Formula & Symmetry & System & Theory & Remark & Result \\
\hline
bare β-Si3N4(10-10) & - & surface Si atom (bonded to 3 N, and to Cl of the adsorbate; 0.5 Å above the adsorbate-free surface's top heavy atom; one of 2 alike) beside reacted AlCl3 (split into AlCl (on N) and 2 × Cl (on Si)), coverage 0.76 per nm² & r²SCAN on r²SCAN+rVV10 geometries & other products may be lower & ground-state partial charge on Si from Bader analysis 3.05 e; final-state Bader charge of Si, including the core-hole charge 2.91 e \\
bare Cu2O(111) & - & Si atom (in H2ISi; bonded to 2 H and I, and to O of the surface) of reacted SiH2I2 (split into H2ISi (on Cu and O) and I (on Cu)), coverage 0.81 per nm² & r²SCAN on r²SCAN+rVV10 geometries & another termination may be more stable; the surface is metastable, as it has a lower form; includes a rearrangement of the slab; other products may be lower & ground-state partial charge on Si from Bader analysis 2.62 e \\
hafnon (HfSiO₄) & - & oxygen–hafnium divacancy (v_O–v_Hf), q = 0 & r2SCAN meta-GGA & - & net atomic charge from Bader analysis for one Si atom 3.4 Å from the center of the defect 3.16 e; net atomic charge from Bader analysis for one O atom 3.5 Å from the center of the defect -1.52 e; net atomic charge from Bader analysis for one Hf atom 3.5 Å from the center of the defect 2.73 e; net atomic charge from Bader analysis for one Hf atom 3.7 Å from the center of the defect 2.71 e; net atomic charge from Bader analysis for one O atom 5.1 Å from the center of the defect -1.61 e \\
Ru(0001) (clean surface) & - & Si atom (bonded to 2 H and 2 N) of intact adsorbed SiH2(NEt2)2, adsorption density 0.63 nm⁻² & r²SCAN on r²SCAN+rVV10 geometries & at best metastable, as a reacted form is lower & ground-state partial charge on Si from Bader analysis 2.85 e \\
zinc-blende GaAs & F-43m & Si on As's site next to Si on Ga's site, charge 0, atom: Si with 1 Si at 2.34 Å and 3 As at 2.40 to 2.41 Å, part of the defect & r2SCAN meta-GGA & - & ground-state q_Bader(Si) 0.75 e \\
4H-SiC & P6₃mc, #186 & Cl-C pair (Cl_C–C_Si), 4H polytype, charge +3, on the Si site with 4 C at 1.88 to 1.89 Å and the C site with 4 Si at 1.88 to 1.90 Å, atom: Si with 3 C at 1.82 Å and 1 Cl at 2.22 Å, 2.2 Å from the defect & r2SCAN meta-GGA & - & ground-state q_Bader(Si) 2.73 e; change in Si Bader charge relative to the perfect crystal -0.01 e \\
bare (001) surface of C54-TiSi₂ & - & surface Si atom (bonded to 2 Si and 4 Ti, and to O of the adsorbate; 0.1 Å below the adsorbate-free surface's top heavy atom) beside reacted SO2 (split into 2 × O (on Si and Ti) and S (on Si and Ti)), adsorption density 0.64 nm⁻² & r²SCAN on r²SCAN+rVV10 geometries & the thin slab distorts; the surface is metastable, as it has a lower form; other products may be lower & ground-state partial charge on Si from Bader analysis 0.19 e; final-state Bader charge of Si, including the core-hole charge -0.41 e \\
Pt(111) (clean surface) & - & Si atom (in SiH3; bonded to 3 H, and to Pt of the surface) of the adsorbed product of the step SiH4 → SiH3* + H*, adsorption density 0.94 nm⁻² & r²SCAN on r²SCAN+rVV10 geometries & the program warned about the relaxation's electronic state; the product may have lower forms & ground-state partial charge on Si from Bader analysis 2.48 e; final-state Bader charge of Si, including the core-hole charge 1.35 e; Bader electron gain ΔN of the adsorbate in response to core ionization (overestimates the transferred charge) 1.07 \\
unpassivated Si(111) surface in the 2×2 adatom–rest-atom structure & - & Si atom (bonded to 3 C and N) of intact adsorbed SiMe3(NMe2), adsorption density 0.65 nm⁻² & r²SCAN on r²SCAN+rVV10 geometries & the real surface's full reconstruction is left out & ground-state partial charge on Si from Bader analysis 2.83 e; final-state Bader charge of Si, including the core-hole charge 1.97 e; Bader electron gain ΔN of the adsorbate in response to core ionization (overestimates the transferred charge) 0.14 \\
bare hexagonal La2O3(0001) & - & Si atom (in Cl4Si2; bonded to 2 Cl and Si, and to O of the surface; one of 2 alike) of reacted Si2Cl6 (split into Cl4Si2 (on La and O) and 2 × Cl (on La)), coverage 0.83 per nm² & r²SCAN on r²SCAN+rVV10 geometries & other products may be lower & ground-state partial charge on Si from Bader analysis 2.32 e \\
ZB InP & - & Si-O pair (Si_In–O_P), charge +2, atom: Si with 1 O at 1.63 Å and 3 P at 2.30 to 2.35 Å, part of the defect & r2SCAN meta-GGA & - & ground-state q_Bader(Si) 2.29 e \\
wurtzite AlN & - & Y-Si pair (Y_Al–Si_Al), charge +1, atom: Si with 4 N at 1.73 to 1.79 Å, part of the defect & r2SCAN meta-GGA & - & ground-state q_Bader(Si) 3.02 e \\
bare NiSi(010), in the setting Pnma, whose b is the shortest axis & - & Si atom (bonded to O and 3 C) of intact adsorbed SiMe3(OH), coverage 0.89 per nm² & r²SCAN on r²SCAN+rVV10 geometries & the thin slab distorts; the surface is metastable, as it has a lower form; the hole is probably overscreened in this small cell & final-state Bader charge of Si, including the core-hole charge 2.08 e; Bader electron gain ΔN of the adsorbate in response to core ionization (overestimates the transferred charge) 0.40 \\
dried a-SiO₂ with strained, exposed Si atoms and 1.4 free OH groups per nm² & - & Si atom (bonded to H and 3 N) of intact adsorbed SiH(NMe2)3, adsorption density 0.69 nm⁻² & r²SCAN on r²SCAN+rVV10 geometries & one small patch, and a learned potential made the glass; the surface is metastable, as it has a lower form; at best metastable, as a reacted form is lower & ground-state partial charge on Si from Bader analysis 2.95 e; final-state Bader charge of Si, including the core-hole charge 2.65 e; Bader electron gain ΔN of the adsorbate in response to core ionization (overestimates the transferred charge) 0.10 \\
bare Ir(111) & - & Si atom (in a molecule with no bond to the surface; bonded to 3 H and N) of intact adsorbed SiH3(NiPr2), coverage 0.98 per nm² & r²SCAN on r²SCAN+rVV10 geometries & at best metastable, as a reacted form is lower & ground-state partial charge on Si from Bader analysis 2.73 e \\
Si0.5Ge0.5(100)-(2×1), with one H on each dimer atom & - & surface Si atom (bonded to 3 Ge, and to Ti of the adsorbate; 0.1 Å above the adsorbate-free surface's top heavy atom) beside the adsorbed product of the step Si-H* + Ti(OiPr)4 → Si-Ti(OiPr)3* + iPrOH, coverage 0.82 per nm² & r²SCAN on r²SCAN+rVV10 geometries & one random arrangement of the alloy; the product may have lower forms & ground-state partial charge on Si from Bader analysis 0.07 e; final-state Bader charge of Si, including the core-hole charge -0.71 e \\
Cu(111) (clean surface) & - & Si atom (bonded to 3 H and N, and to 2 Cu of the surface) of intact adsorbed (di-sec-butylamino)silane, adsorption density 1.14 nm⁻² & r²SCAN on r²SCAN+rVV10 geometries & - & ground-state partial charge on Si from Bader analysis 2.35 e; final-state Bader charge of Si, including the core-hole charge 1.33 e; Bader electron gain ΔN of the adsorbate in response to core ionization (overestimates the transferred charge) 0.99 \\
bare Ge(100), with buckled dimers (p(2×2)) & - & Si atom (bonded to 4 O) of intact adsorbed Si(OEt)4, coverage 0.78 per nm² & r²SCAN on r²SCAN+rVV10 geometries & - & ground-state partial charge on Si from Bader analysis 3.19 e; final-state Bader charge of Si, including the core-hole charge 3.40 e; Bader electron gain ΔN of the adsorbate in response to core ionization (overestimates the transferred charge) 0.15 \\
cubic HfN & Fm-3m, #225 & one excess Si atom, in a N site, the original N pushed off it & r2SCAN meta-GGA & - & Bader charge on Si -0.70 e; Si magnetic moment 0 μB; trace of the relaxation volume tensor 22.7 Å3; shortest silicon-nitrogen distance 1.71 Å \\
cubic NiAl & Pm-3m, #221 & substitutional Si impurity at the Al site, CsCl prototype, 108 atoms in the defect-free supercell & r2SCAN meta-GGA & - & Bader charge on Si 0.15 e; shortest silicon-nickel distance 2.40 Å; displacement of Si from the ideal lattice site 0.00 Å; nearest-neighbour coordination of silicon 8; trace of the relaxation volume tensor -2.1 Å3; isotropic elastic dipole P_iso -2.3 eV \\
Rh(111) (clean surface) & - & Si atom (bonded to 4 Br) of intact adsorbed SiBr4, adsorption density 1.01 nm⁻² & r²SCAN on r²SCAN+rVV10 geometries & at best metastable, as a reacted form is lower & ground-state partial charge on Si from Bader analysis 2.41 e; final-state Bader charge of Si, including the core-hole charge 1.01 e; Bader electron gain ΔN of the adsorbate in response to core ionization (overestimates the transferred charge) 1.11 \\
TiN(111), with a full layer of NH in the places of the next N & - & Si atom (in C4H12NSi; bonded to 2 H and N, and to N of the surface) of the adsorbed product of the step N-H* + SiH2(NEt2)2 → N-SiH2(NEt2)* + HNEt2, coverage 1.08 per nm² & r²SCAN on r²SCAN+rVV10 geometries & an idealized termination; the product may have lower forms & ground-state partial charge on Si from Bader analysis 2.86 e \\